Calculations on 3C-SiC in F-43m with HSE yield a Nv*K* for holes (HSE06) of 8.5, a HSE06 hole effective mass along the lightest direction of 0.68 m0, a HSE06 hole effective mass along the heaviest direction of 0.68 m0, a min[E_VB1(k) − E_VB2(k)] for the top two valence bands near the VBM (HSE06) of 0.00 eV, an assured hole complexity factor calculated with the HSE06 hybrid functional of 8.5 and an assured m*_DOS,h (HSE06) of 2.84 m0.

With HSE, we obtain for α-plumbous fluoride (carriers: both) a Nv*K* for holes (HSE06) of 1.9, an assured hole complexity factor calculated with the HSE06 hybrid functional of 1.9, a min[E_VB1(k) − E_VB2(k)] for the top two valence bands near the VBM (HSE06) of 0.22 eV and a HSE06 density-of-states mass max(mde, mdh) of 2.57 m0.

With HSE, we obtain for cubic trimagnesium diarsenide in Ia3̄, no. 206 a Nv*K* for holes (HSE06) of 1.9, a HSE06 hole effective mass along the lightest direction of 1.12 m0, a HSE06 hole effective mass along the heaviest direction of 1.12 m0, a min[E_VB1(k) − E_VB2(k)] for the top two valence bands near the VBM (HSE06) of 0.00 eV, an assured hole complexity factor calculated with the HSE06 hybrid functional of 1.9 and an assured m*_DOS,h (HSE06) of 1.70 m0.

With HSE, we obtain for KTaO2 in R3m a Nv*K* for holes (HSE06) of 1.0, a HSE06 hole effective mass along the lightest direction of 0.52 m0, a HSE06 hole effective mass along the heaviest direction of 0.94 m0, an assured hole complexity factor calculated with the HSE06 hybrid functional of 1.0 and an assured m*_DOS,h (HSE06) of 0.60 m0.

With HSE, we obtain for Si(SO4)2 in P-3 a Nv*K* for holes (HSE06) of 2.3, a HSE06 hole effective mass along the lightest direction of 2.17 m0, a HSE06 hole effective mass along the heaviest direction of 5.18 m0, a min[E_VB1(k) − E_VB2(k)] for the top two valence bands near the VBM (HSE06) of 0.02 eV, an assured hole complexity factor calculated with the HSE06 hybrid functional of 2.1 and an assured m*_DOS,h (HSE06) of 4.64 m0.

Calculations on tetragonal TlInSe2 in I4/mcm (carriers: both) with HSE yield a Nv*K* for holes (HSE06) of 1.4, an assured hole complexity factor calculated with the HSE06 hybrid functional of 1.4, a min[E_VB1(k) − E_VB2(k)] for the top two valence bands near the VBM (HSE06) of 1.07 eV, an electron–hole directional contrast (HSE06) of 6.3 and a HSE06 max(⟨me*⟩, ⟨mh*⟩) of 0.44 m0.

Calculations on tetragonal HgBeTe₂ in I4̄2d, no. 122 (carriers: both) with HSE yield a Nv*K* for holes (HSE06) of 1.4, an assured hole complexity factor calculated with the HSE06 hybrid functional of 1.4 and a min[E_VB1(k) − E_VB2(k)] for the top two valence bands near the VBM (HSE06) of 0.01 eV.

Calculations on tetragonal CdZnSe₂ in I4̄2d, no. 122 (carriers: both) with HSE yield a Nv*K* for holes (HSE06) of 1.5, an assured hole complexity factor calculated with the HSE06 hybrid functional of 1.5, a min[E_VB1(k) − E_VB2(k)] for the top two valence bands near the VBM (HSE06) of 0.02 eV and a HSE06 max(⟨me*⟩, ⟨mh*⟩) of 0.67 m0.

With HSE, we obtain for orthorhombic LiRhTiO₄ in Imma, no. 74 a Nv*K* for holes (HSE06) of 1.0, a HSE06 hole effective mass along the lightest direction of 1.32 m0, a HSE06 hole effective mass along the heaviest direction of 3.49 m0, a min[E_VB1(k) − E_VB2(k)] for the top two valence bands near the VBM (HSE06) of 0.12 eV, an assured hole complexity factor calculated with the HSE06 hybrid functional of 1.0 and an assured m*_DOS,h (HSE06) of 1.87 m0.

Calculations on tetragonal NaLiCa₄Sb₂O₂ in P4/mmm, no. 123 with HSE yield a Nv*K* for holes (HSE06) of 1.7, a HSE06 hole effective mass along the lightest direction of 0.09 m0, a HSE06 hole effective mass along the heaviest direction of 0.60 m0, a min[E_VB1(k) − E_VB2(k)] for the top two valence bands near the VBM (HSE06) of 0.24 eV, an assured hole complexity factor calculated with the HSE06 hybrid functional of 1.7 and an assured m*_DOS,h (HSE06) of 0.29 m0.

With HSE, we obtain for tetragonal CsAgF₂ in P4/mmm, no. 123 a Nv*K* for holes (HSE06) of 7.1, a HSE06 hole effective mass along the lightest direction of 0.68 m0, a min[E_VB1(k) − E_VB2(k)] for the top two valence bands near the VBM (HSE06) of 1.77 eV, an assured hole complexity factor calculated with the HSE06 hybrid functional of 3.0 and an assured m*_DOS,h (HSE06) of 2.02 m0.

Calculations on rhombohedral indium(II) sulfide in R3m, no. 160 with HSE yield a Nv*K* for holes (HSE06) of 3.1, a HSE06 hole effective mass along the lightest direction of 0.21 m0, a HSE06 hole effective mass along the heaviest direction of 2.72 m0, a min[E_VB1(k) − E_VB2(k)] for the top two valence bands near the VBM (HSE06) of 1.30 eV, an assured hole complexity factor calculated with the HSE06 hybrid functional of 3.1 and an assured m*_DOS,h (HSE06) of 1.17 m0.

With HSE, we obtain for tetragonal Mg₂HgTe₃ in I4̄m2, no. 119 a Nv*K* for holes (HSE06) of 1.2, a HSE06 hole effective mass along the lightest direction of 0.66 m0, a HSE06 hole effective mass along the heaviest direction of 0.83 m0, a min[E_VB1(k) − E_VB2(k)] for the top two valence bands near the VBM (HSE06) of 0.03 eV, an assured hole complexity factor calculated with the HSE06 hybrid functional of 1.2 and an assured m*_DOS,h (HSE06) of 0.78 m0.

Calculations on trigonal GeSiAs₂ in P3m1, no. 156 with HSE yield a Nv*K* for holes (HSE06) of 1.7, a HSE06 hole effective mass along the lightest direction of 0.11 m0, a HSE06 hole effective mass along the heaviest direction of 0.65 m0, a min[E_VB1(k) − E_VB2(k)] for the top two valence bands near the VBM (HSE06) of 1.05 eV, an assured hole complexity factor calculated with the HSE06 hybrid functional of 1.7 and an assured m*_DOS,h (HSE06) of 0.34 m0.

Calculations on tetragonal trizinc diphosphide (carriers: both) with HSE yield a Nv*K* for holes (HSE06) of 3.5, an assured hole complexity factor calculated with the HSE06 hybrid functional of 3.5, a min[E_VB1(k) − E_VB2(k)] for the top two valence bands near the VBM (HSE06) of 0.01 eV and a HSE06 max(⟨me*⟩, ⟨mh*⟩) of 0.46 m0.